DFT results

InO (space group I4/mmm, tetragonal), temperature: 300, mass of: O, mass: 79.0
functional: Boltzmann equation in r2SCAN+rVV10, with O's mass set to 79
average lattice thermal conductivity at 300 K (BTE, r2SCAN) with the atomic mass of one element changed: 17.83 W m⁻¹ K⁻¹
largest principal value of the r2SCAN BTE lattice thermal conductivity tensor at 300 K with the mass of one element artificially altered: 20.13 W m⁻¹ K⁻¹
lowest directional κL at 300 K (r2SCAN, phonon BTE, mass of one element altered): 13.22 W m⁻¹ K⁻¹
ratio of maximum to minimum directional lattice thermal conductivity at 300 K from the Boltzmann transport equation with r2SCAN and an altered atomic mass for one element: 1.52
isotopically pure average lattice thermal conductivity at 300 K (r2SCAN, BTE, one element's mass changed): 17.85 W m⁻¹ K⁻¹
r²SCAN BTE mode-averaged phonon linewidth normalized by frequency at 300 K with mass substitution on one element: 1.28 %

orthorhombic LaScO3 (space group Pnma), temperature: 300, mass of: La, mass: 88.9
functional: Boltzmann equation in r2SCAN, with La's mass set to 88.9
average lattice thermal conductivity at 300 K (BTE, r2SCAN) with the atomic mass of one element changed: 5.27 W m⁻¹ K⁻¹
largest principal value of the r2SCAN BTE lattice thermal conductivity tensor at 300 K with the mass of one element artificially altered: 5.55 W m⁻¹ K⁻¹
lowest directional κL at 300 K (r2SCAN, phonon BTE, mass of one element altered): 4.76 W m⁻¹ K⁻¹
ratio of maximum to minimum directional lattice thermal conductivity at 300 K from the Boltzmann transport equation with r2SCAN and an altered atomic mass for one element: 1.17
isotopically pure average lattice thermal conductivity at 300 K (r2SCAN, BTE, one element's mass changed): 5.28 W m⁻¹ K⁻¹
r²SCAN BTE mode-averaged phonon linewidth normalized by frequency at 300 K with mass substitution on one element: 2.34 %

Sc2GeTe (space group R-3m), temperature: 300, mass of: Te, mass: 18.0
functional: Boltzmann equation in r2SCAN, with Te's mass set to 18
remark: without scattering by electrons; metallic, and in good metals electrons carry most of the heat; the lattice part leaves out scattering by electrons, so may be too high
average lattice thermal conductivity at 300 K (BTE, r2SCAN) with the atomic mass of one element changed: 11.99 W m⁻¹ K⁻¹
largest principal value of the r2SCAN BTE lattice thermal conductivity tensor at 300 K with the mass of one element artificially altered: 12.98 W m⁻¹ K⁻¹
lowest directional κL at 300 K (r2SCAN, phonon BTE, mass of one element altered): 10.02 W m⁻¹ K⁻¹
ratio of maximum to minimum directional lattice thermal conductivity at 300 K from the Boltzmann transport equation with r2SCAN and an altered atomic mass for one element: 1.29
isotopically pure average lattice thermal conductivity at 300 K (r2SCAN, BTE, one element's mass changed): 12.62 W m⁻¹ K⁻¹
lattice thermal conductivity along the a axis at 300 K from the Boltzmann transport equation in r2SCAN with the atomic mass of one element changed: 12.98 W m⁻¹ K⁻¹

Ba4HfO6 (space group R-3c, rhombohedral), temperature: 300, mass of: Hf, mass: 91.2
functional: Boltzmann equation in r2SCAN, with Hf's mass set to 91.2
average lattice thermal conductivity at 300 K (BTE, r2SCAN) with the atomic mass of one element changed: 2.18 W m⁻¹ K⁻¹
largest principal value of the r2SCAN BTE lattice thermal conductivity tensor at 300 K with the mass of one element artificially altered: 2.83 W m⁻¹ K⁻¹
lowest directional κL at 300 K (r2SCAN, phonon BTE, mass of one element altered): 1.86 W m⁻¹ K⁻¹
ratio of maximum to minimum directional lattice thermal conductivity at 300 K from the Boltzmann transport equation with r2SCAN and an altered atomic mass for one element: 1.52
isotopically pure average lattice thermal conductivity at 300 K (r2SCAN, BTE, one element's mass changed): 2.19 W m⁻¹ K⁻¹
r²SCAN BTE mode-averaged phonon linewidth normalized by frequency at 300 K with mass substitution on one element: 3.06 %

AgZn2AlTe4 (space group I-42m, tetragonal), temperature: 300, mass of: Ag, mass: 65.4
functional: Boltzmann equation in r2SCAN, with Ag's mass set to 65.4
average lattice thermal conductivity at 300 K (BTE, r2SCAN) with the atomic mass of one element changed: 5.96 W m⁻¹ K⁻¹
largest principal value of the r2SCAN BTE lattice thermal conductivity tensor at 300 K with the mass of one element artificially altered: 6.07 W m⁻¹ K⁻¹
lowest directional κL at 300 K (r2SCAN, phonon BTE, mass of one element altered): 5.72 W m⁻¹ K⁻¹
ratio of maximum to minimum directional lattice thermal conductivity at 300 K from the Boltzmann transport equation with r2SCAN and an altered atomic mass for one element: 1.06
isotopically pure average lattice thermal conductivity at 300 K (r2SCAN, BTE, one element's mass changed): 6.05 W m⁻¹ K⁻¹
r²SCAN BTE mode-averaged phonon linewidth normalized by frequency at 300 K with mass substitution on one element: 1.27 %

chalcopyrite AgAlTe2, temperature: 300, mass of: Ag, mass: 63.5
functional: Boltzmann equation in r2SCAN, with Ag's mass set to 63.5
average lattice thermal conductivity at 300 K (BTE, r2SCAN) with the atomic mass of one element changed: 2.35 W m⁻¹ K⁻¹
largest principal value of the r2SCAN BTE lattice thermal conductivity tensor at 300 K with the mass of one element artificially altered: 2.43 W m⁻¹ K⁻¹
lowest directional κL at 300 K (r2SCAN, phonon BTE, mass of one element altered): 2.17 W m⁻¹ K⁻¹
ratio of maximum to minimum directional lattice thermal conductivity at 300 K from the Boltzmann transport equation with r2SCAN and an altered atomic mass for one element: 1.12
isotopically pure average lattice thermal conductivity at 300 K (r2SCAN, BTE, one element's mass changed): 2.36 W m⁻¹ K⁻¹
r²SCAN BTE mode-averaged phonon linewidth normalized by frequency at 300 K with mass substitution on one element: 2.06 %

tetragonal zircon BiVO4 (space group I4_1/amd, tetragonal), temperature: 300, grain: 20, mass of: Bi, mass: 140.9
functional: Boltzmann equation in r2SCAN, with Bi's mass set to 140.9
average lattice thermal conductivity at 300 K (BTE, r2SCAN) with the atomic mass of one element changed: 1.99 W m⁻¹ K⁻¹
largest principal value of the r2SCAN BTE lattice thermal conductivity tensor at 300 K with the mass of one element artificially altered: 2.62 W m⁻¹ K⁻¹
lowest directional κL at 300 K (r2SCAN, phonon BTE, mass of one element altered): 1.68 W m⁻¹ K⁻¹
ratio of maximum to minimum directional lattice thermal conductivity at 300 K from the Boltzmann transport equation with r2SCAN and an altered atomic mass for one element: 1.56
isotopically pure average lattice thermal conductivity at 300 K (r2SCAN, BTE, one element's mass changed): 1.99 W m⁻¹ K⁻¹
r²SCAN BTE mode-averaged phonon linewidth normalized by frequency at 300 K with mass substitution on one element: 6.80 %

HfSi2O6 (space group P4_2/mnm, tetragonal), temperature: 300, grain: 20, mass of: Hf, mass: 28.0
functional: Boltzmann equation in r2SCAN, with Hf's mass set to 28
average lattice thermal conductivity at 300 K (BTE, r2SCAN) with the atomic mass of one element changed: 11.24 W m⁻¹ K⁻¹
largest principal value of the r2SCAN BTE lattice thermal conductivity tensor at 300 K with the mass of one element artificially altered: 13.72 W m⁻¹ K⁻¹
lowest directional κL at 300 K (r2SCAN, phonon BTE, mass of one element altered): 10.00 W m⁻¹ K⁻¹
ratio of maximum to minimum directional lattice thermal conductivity at 300 K from the Boltzmann transport equation with r2SCAN and an altered atomic mass for one element: 1.37
isotopically pure average lattice thermal conductivity at 300 K (r2SCAN, BTE, one element's mass changed): 11.32 W m⁻¹ K⁻¹
r²SCAN BTE mode-averaged phonon linewidth normalized by frequency at 300 K with mass substitution on one element: 2.41 %

ZnMnGa4S8 (space group P-4, tetragonal), temperature: 300, mass of: Ga, mass: 27.0
functional: Boltzmann equation in r2SCAN+rVV10, with Ga's mass set to 27
remark: without scattering by spins
average lattice thermal conductivity at 300 K (BTE, r2SCAN) with the atomic mass of one element changed: 10.50 W m⁻¹ K⁻¹
largest principal value of the r2SCAN BTE lattice thermal conductivity tensor at 300 K with the mass of one element artificially altered: 11.35 W m⁻¹ K⁻¹
lowest directional κL at 300 K (r2SCAN, phonon BTE, mass of one element altered): 10.07 W m⁻¹ K⁻¹
ratio of maximum to minimum directional lattice thermal conductivity at 300 K from the Boltzmann transport equation with r2SCAN and an altered atomic mass for one element: 1.13
isotopically pure average lattice thermal conductivity at 300 K (r2SCAN, BTE, one element's mass changed): 10.72 W m⁻¹ K⁻¹
lattice thermal conductivity along the a axis at 300 K from the Boltzmann transport equation in r2SCAN with the atomic mass of one element changed: 10.07 W m⁻¹ K⁻¹

Li2MgCdP2 (space group I-42d, tetragonal), temperature: 300, mass of: Li, mass: 1.0
functional: Boltzmann equation in r2SCAN, with Li's mass set to 1
average lattice thermal conductivity at 300 K (BTE, r2SCAN) with the atomic mass of one element changed: 5.43 W m⁻¹ K⁻¹
largest principal value of the r2SCAN BTE lattice thermal conductivity tensor at 300 K with the mass of one element artificially altered: 5.47 W m⁻¹ K⁻¹
lowest directional κL at 300 K (r2SCAN, phonon BTE, mass of one element altered): 5.35 W m⁻¹ K⁻¹
ratio of maximum to minimum directional lattice thermal conductivity at 300 K from the Boltzmann transport equation with r2SCAN and an altered atomic mass for one element: 1.02
isotopically pure average lattice thermal conductivity at 300 K (r2SCAN, BTE, one element's mass changed): 5.52 W m⁻¹ K⁻¹
r²SCAN BTE mode-averaged phonon linewidth normalized by frequency at 300 K with mass substitution on one element: 1.93 %

cubic K2LiAlF6 (space group Fm-3m), temperature: 300, mass of: Li, mass: 1.0
functional: Boltzmann equation in r2SCAN, with Li's mass set to 1
average lattice thermal conductivity at 300 K (BTE, r2SCAN) with the atomic mass of one element changed: 3.67 W m⁻¹ K⁻¹
largest principal value of the r2SCAN BTE lattice thermal conductivity tensor at 300 K with the mass of one element artificially altered: 3.67 W m⁻¹ K⁻¹
lowest directional κL at 300 K (r2SCAN, phonon BTE, mass of one element altered): 3.67 W m⁻¹ K⁻¹
ratio of maximum to minimum directional lattice thermal conductivity at 300 K from the Boltzmann transport equation with r2SCAN and an altered atomic mass for one element: 1.00
isotopically pure average lattice thermal conductivity at 300 K (r2SCAN, BTE, one element's mass changed): 3.68 W m⁻¹ K⁻¹
r²SCAN BTE mode-averaged phonon linewidth normalized by frequency at 300 K with mass substitution on one element: 3.56 %

PbGe2O6 (space group P-31m, trigonal), temperature: 300, mass of: Pb, mass: 91.2
functional: Boltzmann equation in r2SCAN, with Pb's mass set to 91.2
average lattice thermal conductivity at 300 K (BTE, r2SCAN) with the atomic mass of one element changed: 21.31 W m⁻¹ K⁻¹
largest principal value of the r2SCAN BTE lattice thermal conductivity tensor at 300 K with the mass of one element artificially altered: 22.55 W m⁻¹ K⁻¹
lowest directional κL at 300 K (r2SCAN, phonon BTE, mass of one element altered): 18.83 W m⁻¹ K⁻¹
ratio of maximum to minimum directional lattice thermal conductivity at 300 K from the Boltzmann transport equation with r2SCAN and an altered atomic mass for one element: 1.20
isotopically pure average lattice thermal conductivity at 300 K (r2SCAN, BTE, one element's mass changed): 21.69 W m⁻¹ K⁻¹
r²SCAN BTE mode-averaged phonon linewidth normalized by frequency at 300 K with mass substitution on one element: 1.04 %

rock-salt MgSe (space group Fm-3m), temperature: 300, mass of: Se, mass: 32.1
functional: Boltzmann equation in r2SCAN, with Se's mass set to 32.1
average lattice thermal conductivity at 300 K (BTE, r2SCAN) with the atomic mass of one element changed: 10.96 W m⁻¹ K⁻¹
largest principal value of the r2SCAN BTE lattice thermal conductivity tensor at 300 K with the mass of one element artificially altered: 10.96 W m⁻¹ K⁻¹
lowest directional κL at 300 K (r2SCAN, phonon BTE, mass of one element altered): 10.96 W m⁻¹ K⁻¹
ratio of maximum to minimum directional lattice thermal conductivity at 300 K from the Boltzmann transport equation with r2SCAN and an altered atomic mass for one element: 1.00
isotopically pure average lattice thermal conductivity at 300 K (r2SCAN, BTE, one element's mass changed): 11.45 W m⁻¹ K⁻¹
r²SCAN BTE mode-averaged phonon linewidth normalized by frequency at 300 K with mass substitution on one element: 1.93 %

Cu2MgSiS4 (space group Pmn2_1, orthorhombic), temperature: 300, mass of: Mg, mass: 65.4
functional: Boltzmann equation in r2SCAN, with Mg's mass set to 65.4
average lattice thermal conductivity at 300 K (BTE, r2SCAN) with the atomic mass of one element changed: 5.05 W m⁻¹ K⁻¹
largest principal value of the r2SCAN BTE lattice thermal conductivity tensor at 300 K with the mass of one element artificially altered: 5.40 W m⁻¹ K⁻¹
lowest directional κL at 300 K (r2SCAN, phonon BTE, mass of one element altered): 4.55 W m⁻¹ K⁻¹
ratio of maximum to minimum directional lattice thermal conductivity at 300 K from the Boltzmann transport equation with r2SCAN and an altered atomic mass for one element: 1.19
isotopically pure average lattice thermal conductivity at 300 K (r2SCAN, BTE, one element's mass changed): 5.09 W m⁻¹ K⁻¹
r²SCAN BTE mode-averaged phonon linewidth normalized by frequency at 300 K with mass substitution on one element: 2.46 %

MgCd7O8 (space group P3m1, trigonal), temperature: 300, mass of: Mg, mass: 112.4
functional: Boltzmann equation in r2SCAN, with Mg's mass set to 112.4
average lattice thermal conductivity at 300 K (BTE, r2SCAN) with the atomic mass of one element changed: 7.88 W m⁻¹ K⁻¹
largest principal value of the r2SCAN BTE lattice thermal conductivity tensor at 300 K with the mass of one element artificially altered: 9.59 W m⁻¹ K⁻¹
lowest directional κL at 300 K (r2SCAN, phonon BTE, mass of one element altered): 7.03 W m⁻¹ K⁻¹
ratio of maximum to minimum directional lattice thermal conductivity at 300 K from the Boltzmann transport equation with r2SCAN and an altered atomic mass for one element: 1.36
isotopically pure average lattice thermal conductivity at 300 K (r2SCAN, BTE, one element's mass changed): 8.17 W m⁻¹ K⁻¹
r²SCAN BTE mode-averaged phonon linewidth normalized by frequency at 300 K with mass substitution on one element: 1.36 %

Cd3SeS2 (space group Fdd2, orthorhombic), temperature: 300, mass of: Cd, mass: 200.6
functional: Boltzmann equation in r2SCAN+rVV10, with Cd's mass set to 200.6
average lattice thermal conductivity at 300 K (BTE, r2SCAN) with the atomic mass of one element changed: 3.78 W m⁻¹ K⁻¹
largest principal value of the r2SCAN BTE lattice thermal conductivity tensor at 300 K with the mass of one element artificially altered: 3.91 W m⁻¹ K⁻¹
lowest directional κL at 300 K (r2SCAN, phonon BTE, mass of one element altered): 3.62 W m⁻¹ K⁻¹
ratio of maximum to minimum directional lattice thermal conductivity at 300 K from the Boltzmann transport equation with r2SCAN and an altered atomic mass for one element: 1.08
isotopically pure average lattice thermal conductivity at 300 K (r2SCAN, BTE, one element's mass changed): 3.85 W m⁻¹ K⁻¹
r²SCAN BTE mode-averaged phonon linewidth normalized by frequency at 300 K with mass substitution on one element: 1.15 %

SbO2F (space group Cc, monoclinic), temperature: 300, mass of: Sb, mass: 20.0
functional: Boltzmann equation in r2SCAN, with Sb's mass set to 20
average lattice thermal conductivity at 300 K (BTE, r2SCAN) with the atomic mass of one element changed: 14.26 W m⁻¹ K⁻¹
largest principal value of the r2SCAN BTE lattice thermal conductivity tensor at 300 K with the mass of one element artificially altered: 20.12 W m⁻¹ K⁻¹
lowest directional κL at 300 K (r2SCAN, phonon BTE, mass of one element altered): 10.81 W m⁻¹ K⁻¹
ratio of maximum to minimum directional lattice thermal conductivity at 300 K from the Boltzmann transport equation with r2SCAN and an altered atomic mass for one element: 1.86
isotopically pure average lattice thermal conductivity at 300 K (r2SCAN, BTE, one element's mass changed): 14.28 W m⁻¹ K⁻¹
r²SCAN BTE mode-averaged phonon linewidth normalized by frequency at 300 K with mass substitution on one element: 1.40 %

chalcopyrite CuAlTe2, temperature: 300, mass of: Al, mass: 69.7
functional: Boltzmann equation in r2SCAN+rVV10, with Al's mass set to 69.7
average lattice thermal conductivity at 300 K (BTE, r2SCAN) with the atomic mass of one element changed: 12.34 W m⁻¹ K⁻¹
largest principal value of the r2SCAN BTE lattice thermal conductivity tensor at 300 K with the mass of one element artificially altered: 12.61 W m⁻¹ K⁻¹
lowest directional κL at 300 K (r2SCAN, phonon BTE, mass of one element altered): 12.21 W m⁻¹ K⁻¹
ratio of maximum to minimum directional lattice thermal conductivity at 300 K from the Boltzmann transport equation with r2SCAN and an altered atomic mass for one element: 1.03
isotopically pure average lattice thermal conductivity at 300 K (r2SCAN, BTE, one element's mass changed): 12.54 W m⁻¹ K⁻¹
r²SCAN BTE mode-averaged phonon linewidth normalized by frequency at 300 K with mass substitution on one element: 1.04 %

Hf3SnO8 (space group P2, monoclinic), temperature: 300, grain: 20, mass of: Hf, mass: 47.9
functional: Boltzmann equation in r2SCAN, with Hf's mass set to 47.9
average lattice thermal conductivity at 300 K (BTE, r2SCAN) with the atomic mass of one element changed: 12.17 W m⁻¹ K⁻¹
largest principal value of the r2SCAN BTE lattice thermal conductivity tensor at 300 K with the mass of one element artificially altered: 13.45 W m⁻¹ K⁻¹
lowest directional κL at 300 K (r2SCAN, phonon BTE, mass of one element altered): 9.87 W m⁻¹ K⁻¹
ratio of maximum to minimum directional lattice thermal conductivity at 300 K from the Boltzmann transport equation with r2SCAN and an altered atomic mass for one element: 1.36
isotopically pure average lattice thermal conductivity at 300 K (r2SCAN, BTE, one element's mass changed): 12.29 W m⁻¹ K⁻¹
r²SCAN BTE mode-averaged phonon linewidth normalized by frequency at 300 K with mass substitution on one element: 1.21 %

SrSiN2 (space group P21/c), temperature: 300, mass of: Sr, mass: 137.3
functional: Boltzmann equation in r2SCAN, with Sr's mass set to 137.3
average lattice thermal conductivity at 300 K (BTE, r2SCAN) with the atomic mass of one element changed: 3.95 W m⁻¹ K⁻¹
largest principal value of the r2SCAN BTE lattice thermal conductivity tensor at 300 K with the mass of one element artificially altered: 5.15 W m⁻¹ K⁻¹
lowest directional κL at 300 K (r2SCAN, phonon BTE, mass of one element altered): 2.60 W m⁻¹ K⁻¹
ratio of maximum to minimum directional lattice thermal conductivity at 300 K from the Boltzmann transport equation with r2SCAN and an altered atomic mass for one element: 1.98
isotopically pure average lattice thermal conductivity at 300 K (r2SCAN, BTE, one element's mass changed): 3.97 W m⁻¹ K⁻¹
r²SCAN BTE mode-averaged phonon linewidth normalized by frequency at 300 K with mass substitution on one element: 1.93 %

ZrGeO3 (space group R-3, rhombohedral), temperature: 300, mass of: Zr, mass: 46.0
functional: Boltzmann equation in r2SCAN+rVV10, with Zr's mass set to 46
average lattice thermal conductivity at 300 K (BTE, r2SCAN) with the atomic mass of one element changed: 7.17 W m⁻¹ K⁻¹
isotopically pure average lattice thermal conductivity at 300 K (r2SCAN, BTE, one element's mass changed): 7.24 W m⁻¹ K⁻¹
r²SCAN BTE mode-averaged phonon linewidth normalized by frequency at 300 K with mass substitution on one element: 3.30 %
share of κ_lat due to interband phonon tunnelling at 300 K (r2SCAN, Boltzmann equation, mass substitution on one element): 5.32 %
four-phonon scattering fraction for heat-carrying modes at 300 K from the Boltzmann transport equation with r2SCAN and an altered atomic mass for one element: 7.1 %
mean free path above which phonons carry half of the heat at 300 K (Boltzmann transport equation, r²SCAN, altered mass for one element): 55.9 nm

ZnPo (space group F-43m, cubic), temperature: 300, mass of: Zn, mass: 9.0
functional: Boltzmann equation in r2SCAN, with Zn's mass set to 9
average lattice thermal conductivity at 300 K (BTE, r2SCAN) with the atomic mass of one element changed: 15.53 W m⁻¹ K⁻¹
largest principal value of the r2SCAN BTE lattice thermal conductivity tensor at 300 K with the mass of one element artificially altered: 15.53 W m⁻¹ K⁻¹
lowest directional κL at 300 K (r2SCAN, phonon BTE, mass of one element altered): 15.53 W m⁻¹ K⁻¹
ratio of maximum to minimum directional lattice thermal conductivity at 300 K from the Boltzmann transport equation with r2SCAN and an altered atomic mass for one element: 1.00
isotopically pure average lattice thermal conductivity at 300 K (r2SCAN, BTE, one element's mass changed): 15.54 W m⁻¹ K⁻¹
r²SCAN BTE mode-averaged phonon linewidth normalized by frequency at 300 K with mass substitution on one element: 2.44 %

LiCaAs (space group Pnma, orthorhombic), temperature: 300, mass of: Li, mass: 23.0
functional: Boltzmann equation in r2SCAN+rVV10, with Li's mass set to 23
average lattice thermal conductivity at 300 K (BTE, r2SCAN) with the atomic mass of one element changed: 3.99 W m⁻¹ K⁻¹
largest principal value of the r2SCAN BTE lattice thermal conductivity tensor at 300 K with the mass of one element artificially altered: 4.86 W m⁻¹ K⁻¹
lowest directional κL at 300 K (r2SCAN, phonon BTE, mass of one element altered): 3.48 W m⁻¹ K⁻¹
ratio of maximum to minimum directional lattice thermal conductivity at 300 K from the Boltzmann transport equation with r2SCAN and an altered atomic mass for one element: 1.39
isotopically pure average lattice thermal conductivity at 300 K (r2SCAN, BTE, one element's mass changed): 4.12 W m⁻¹ K⁻¹
r²SCAN BTE mode-averaged phonon linewidth normalized by frequency at 300 K with mass substitution on one element: 1.10 %

Cd2GeS4 (space group I-42m, tetragonal), temperature: 300, mass of: Cd, mass: 200.6
functional: Boltzmann equation in r2SCAN, with Cd's mass set to 200.6
average lattice thermal conductivity at 300 K (BTE, r2SCAN) with the atomic mass of one element changed: 3.68 W m⁻¹ K⁻¹
largest principal value of the r2SCAN BTE lattice thermal conductivity tensor at 300 K with the mass of one element artificially altered: 4.43 W m⁻¹ K⁻¹
lowest directional κL at 300 K (r2SCAN, phonon BTE, mass of one element altered): 3.31 W m⁻¹ K⁻¹
ratio of maximum to minimum directional lattice thermal conductivity at 300 K from the Boltzmann transport equation with r2SCAN and an altered atomic mass for one element: 1.34
isotopically pure average lattice thermal conductivity at 300 K (r2SCAN, BTE, one element's mass changed): 3.75 W m⁻¹ K⁻¹
r²SCAN BTE mode-averaged phonon linewidth normalized by frequency at 300 K with mass substitution on one element: 1.67 %

Nd3GaO6 (space group Cmc2_1, orthorhombic), temperature: 300, mass of: O, mass: 64.0
functional: Boltzmann equation in r2SCAN, with O's mass set to 64
average lattice thermal conductivity at 300 K (BTE, r2SCAN) with the atomic mass of one element changed: 2.98 W m⁻¹ K⁻¹
largest principal value of the r2SCAN BTE lattice thermal conductivity tensor at 300 K with the mass of one element artificially altered: 3.55 W m⁻¹ K⁻¹
lowest directional κL at 300 K (r2SCAN, phonon BTE, mass of one element altered): 2.48 W m⁻¹ K⁻¹
ratio of maximum to minimum directional lattice thermal conductivity at 300 K from the Boltzmann transport equation with r2SCAN and an altered atomic mass for one element: 1.43
isotopically pure average lattice thermal conductivity at 300 K (r2SCAN, BTE, one element's mass changed): 3.00 W m⁻¹ K⁻¹
r²SCAN BTE mode-averaged phonon linewidth normalized by frequency at 300 K with mass substitution on one element: 1.50 %

scheelite-type NaSmMo2O8 (space group I-4, tetragonal), temperature: 300, mass of: Na, mass: 6.9
functional: Boltzmann equation in r2SCAN, with Na's mass set to 6.9
average lattice thermal conductivity at 300 K (BTE, r2SCAN) with the atomic mass of one element changed: 2.98 W m⁻¹ K⁻¹
largest principal value of the r2SCAN BTE lattice thermal conductivity tensor at 300 K with the mass of one element artificially altered: 3.17 W m⁻¹ K⁻¹
lowest directional κL at 300 K (r2SCAN, phonon BTE, mass of one element altered): 2.59 W m⁻¹ K⁻¹
ratio of maximum to minimum directional lattice thermal conductivity at 300 K from the Boltzmann transport equation with r2SCAN and an altered atomic mass for one element: 1.22
isotopically pure average lattice thermal conductivity at 300 K (r2SCAN, BTE, one element's mass changed): 3.00 W m⁻¹ K⁻¹
r²SCAN BTE mode-averaged phonon linewidth normalized by frequency at 300 K with mass substitution on one element: 2.59 %

Tb2C2Te (space group C2/c, monoclinic), temperature: 300, grain: 20, mass of: Tb, mass: 138.9
functional: Boltzmann equation in r2SCAN, with Tb's mass set to 138.9
remark: without scattering by electrons; metallic, and in good metals electrons carry most of the heat; the lattice part leaves out scattering by electrons, so may be too high
average lattice thermal conductivity at 300 K (BTE, r2SCAN) with the atomic mass of one element changed: 2.50 W m⁻¹ K⁻¹
largest principal value of the r2SCAN BTE lattice thermal conductivity tensor at 300 K with the mass of one element artificially altered: 3.19 W m⁻¹ K⁻¹
lowest directional κL at 300 K (r2SCAN, phonon BTE, mass of one element altered): 1.98 W m⁻¹ K⁻¹
ratio of maximum to minimum directional lattice thermal conductivity at 300 K from the Boltzmann transport equation with r2SCAN and an altered atomic mass for one element: 1.61
isotopically pure average lattice thermal conductivity at 300 K (r2SCAN, BTE, one element's mass changed): 2.53 W m⁻¹ K⁻¹
lattice thermal conductivity along the a axis at 300 K from the Boltzmann transport equation in r2SCAN with the atomic mass of one element changed: 3.03 W m⁻¹ K⁻¹

chalcopyrite BeSnAs2 (space group I-42d), temperature: 300, mass of: Be, mass: 65.4
functional: Boltzmann equation in r2SCAN, with Be's mass set to 65.4
average lattice thermal conductivity at 300 K (BTE, r2SCAN) with the atomic mass of one element changed: 20.25 W m⁻¹ K⁻¹
largest principal value of the r2SCAN BTE lattice thermal conductivity tensor at 300 K with the mass of one element artificially altered: 20.66 W m⁻¹ K⁻¹
lowest directional κL at 300 K (r2SCAN, phonon BTE, mass of one element altered): 19.44 W m⁻¹ K⁻¹
ratio of maximum to minimum directional lattice thermal conductivity at 300 K from the Boltzmann transport equation with r2SCAN and an altered atomic mass for one element: 1.06
isotopically pure average lattice thermal conductivity at 300 K (r2SCAN, BTE, one element's mass changed): 20.73 W m⁻¹ K⁻¹
r²SCAN BTE mode-averaged phonon linewidth normalized by frequency at 300 K with mass substitution on one element: 0.47 %

ZnBeO2 (space group I-42d, tetragonal), temperature: 300, mass of: Be, mass: 65.4
functional: Boltzmann equation in r2SCAN, with Be's mass set to 65.4
average lattice thermal conductivity at 300 K (BTE, r2SCAN) with the atomic mass of one element changed: 29.74 W m⁻¹ K⁻¹
largest principal value of the r2SCAN BTE lattice thermal conductivity tensor at 300 K with the mass of one element artificially altered: 31.62 W m⁻¹ K⁻¹
lowest directional κL at 300 K (r2SCAN, phonon BTE, mass of one element altered): 25.98 W m⁻¹ K⁻¹
ratio of maximum to minimum directional lattice thermal conductivity at 300 K from the Boltzmann transport equation with r2SCAN and an altered atomic mass for one element: 1.22
isotopically pure average lattice thermal conductivity at 300 K (r2SCAN, BTE, one element's mass changed): 31.03 W m⁻¹ K⁻¹
r²SCAN BTE mode-averaged phonon linewidth normalized by frequency at 300 K with mass substitution on one element: 1.21 %

ZnSiAsP (space group I2_12_12_1, orthorhombic), temperature: 300, mass of: Si, mass: 72.6
functional: Boltzmann equation in r2SCAN, with Si's mass set to 72.6
average lattice thermal conductivity at 300 K (BTE, r2SCAN) with the atomic mass of one element changed: 22.81 W m⁻¹ K⁻¹
largest principal value of the r2SCAN BTE lattice thermal conductivity tensor at 300 K with the mass of one element artificially altered: 23.04 W m⁻¹ K⁻¹
lowest directional κL at 300 K (r2SCAN, phonon BTE, mass of one element altered): 22.61 W m⁻¹ K⁻¹
ratio of maximum to minimum directional lattice thermal conductivity at 300 K from the Boltzmann transport equation with r2SCAN and an altered atomic mass for one element: 1.02
isotopically pure average lattice thermal conductivity at 300 K (r2SCAN, BTE, one element's mass changed): 23.53 W m⁻¹ K⁻¹
r²SCAN BTE mode-averaged phonon linewidth normalized by frequency at 300 K with mass substitution on one element: 0.77 %

AlSiO3 (space group P-31m, trigonal), temperature: 300, grain: 20, mass of: Si, mass: 70.8
functional: Boltzmann equation in r2SCAN, with Si's mass set to 70.8
average lattice thermal conductivity at 300 K (BTE, r2SCAN) with the atomic mass of one element changed: 53.27 W m⁻¹ K⁻¹
largest principal value of the r2SCAN BTE lattice thermal conductivity tensor at 300 K with the mass of one element artificially altered: 59.13 W m⁻¹ K⁻¹
lowest directional κL at 300 K (r2SCAN, phonon BTE, mass of one element altered): 41.56 W m⁻¹ K⁻¹
ratio of maximum to minimum directional lattice thermal conductivity at 300 K from the Boltzmann transport equation with r2SCAN and an altered atomic mass for one element: 1.42
isotopically pure average lattice thermal conductivity at 300 K (r2SCAN, BTE, one element's mass changed): 54.09 W m⁻¹ K⁻¹
r²SCAN BTE mode-averaged phonon linewidth normalized by frequency at 300 K with mass substitution on one element: 0.60 %

Sc3InN2 (space group P6_3/mmc, hexagonal), temperature: 300, mass of: In, mass: 45.0
functional: Boltzmann equation in r2SCAN, with In's mass set to 45
remark: without scattering by electrons; metallic, and in good metals electrons carry most of the heat; the lattice part leaves out scattering by electrons, so may be too high
average lattice thermal conductivity at 300 K (BTE, r2SCAN) with the atomic mass of one element changed: 15.29 W m⁻¹ K⁻¹
largest principal value of the r2SCAN BTE lattice thermal conductivity tensor at 300 K with the mass of one element artificially altered: 19.38 W m⁻¹ K⁻¹
lowest directional κL at 300 K (r2SCAN, phonon BTE, mass of one element altered): 7.11 W m⁻¹ K⁻¹
ratio of maximum to minimum directional lattice thermal conductivity at 300 K from the Boltzmann transport equation with r2SCAN and an altered atomic mass for one element: 2.72
isotopically pure average lattice thermal conductivity at 300 K (r2SCAN, BTE, one element's mass changed): 15.31 W m⁻¹ K⁻¹
lattice thermal conductivity along the a axis at 300 K from the Boltzmann transport equation in r2SCAN with the atomic mass of one element changed: 19.38 W m⁻¹ K⁻¹